crystal & symmetry & case & theory & remark & ΔE$_{sub}$ [eV] \\
\hline
AuCu$_3$Sn$_4$ intermetallic & C2/m, #12 & Li at the Au position, 1 of 4 replaced & PBE & - & 0.2 \\
zinc-blende GaN & - & Si at the Ga position, 1 of 16 replaced & LDA & doubtful: it includes the strain energy of another functional's geometry & 0.0 \\
indium gallium aluminum nitride InGaAlN$_3$ & P3m1, #156 & Si at the Al position, 1 of 4 replaced & PBEsol & - & 1.6 \\
Zr$_2$CS MAX phase & - & Cl at the C position, 1 of 8 replaced & r2SCAN & - & 2.5 \\
W$_3$GeSi$_5$ & Fmm2, #42 & In at the Si position (next to 3 Ge, 2 Si and 5 W), 1 of 15 replaced & PBEsol & - & 2.3 \\
Chevrel-phase Mo$_6$LaS$_8$ & - & Se at the S position (4-fold site), 1 of 16 replaced & PBE & - & 0.4 \\
ordered TiSi$_{0.75}$Ge$_{0.25}$ & Fmmm, #69 & Sb at the Ge position, 1 of 4 replaced & PET-OMat-S (machine-learned potential) & - & 0.9 \\
ordered MoS$_{0.75}$Te$_{1.25}$ & Cm, #8 & Se at the S position (site 3 of 3), 1 of 6 replaced & MACE-MPA-0 (machine-learned potential) & doubtful: it includes the strain energy of another functional's geometry & 0.1 \\
MgRbBO$_3$ & P6$_3$/mmc, #194 & Zn at the B position, 1 of 6 replaced & r2SCAN & - & 5.0 \\
CaIn$_2$ intermetallic & P6$_3$/mmc, #194 & La at the Ca position, 1 of 12 replaced & SCAN & doubtful: it includes the strain energy of another functional's geometry & -0.1 \\
SrAuSi3 & I4mm & In substituting for Au, 1 in 5 & vdW-DF-C09 & doubtful: it includes the strain energy of another functional's geometry & 1.5 \\
famatinite-type Cu$_3$AsSe$_4$ & - & Sn at the As position, 1 of 4 replaced & r2SCAN & doubtful: it includes the strain energy of another functional's geometry & -1.2 \\
ordered Ge$_{0.5}$Si$_{0.5}$O$_2$ & Cmmm, #65 & F at the O position (next to 2 Ge and 1 Si), 1 of 16 replaced & r2SCAN & - & 2.8 \\
NbWTe4 & Cm, monoclinic & I incorporated on the Te sublattice (site 2 of 4), 1 in every 24 substituted & PBE+D3(BJ) & - & -0.4 \\
Ti2CN & P4/mmm & Zr substituting for Ti (next to 4 C and 2 N), 1 in 16 & PET-MAD-S 1.6 (machine-learned potential) & - & 0.6 \\
barium gallium hydride BaGa$_2$H$_2$ & P$\bar{3}$m1, #164 & C at the H position, 1 of 12 replaced & SevenNet-0 (machine-learned potential) & - & 3.5 \\